Computed values

- adsorbate-free Cu(111), Br atom (bonded to Al, and to 2 Cu of the surface) of intact adsorbed AlBr3, surface concentration Γ = 1.14 nm⁻²: RPBE ΔSCF on r2SCAN+rVV10 geometries (remark: not checked against measurements) core-level Br 3d5/2 binding-energy shift (relative to Br bonded to Al in gaseous AlBr3, after adding the adsorbate-free surface's work function) -2.69 eV
- α-cristobalite SiO₂ (101) with silanol number αOH = 4.9 nm⁻² (single silanols), Br atom (bonded to Al) of intact adsorbed AlBr3, surface concentration Γ = 0.61 nm⁻²: r2SCAN ΔSCF on r2SCAN+rVV10 geometries (remark: not checked against measurements) core-level Br 3d5/2 binding-energy shift (relative to Br bonded to Al in gaseous AlBr3) -1.54 eV, initial-state part of the Br 3d5/2 shift (relative to Br bonded to Al in gaseous AlBr3) -1.01 eV, final-state (screening) part of the Br 3d5/2 shift (relative to Br bonded to Al in gaseous AlBr3) -0.53 eV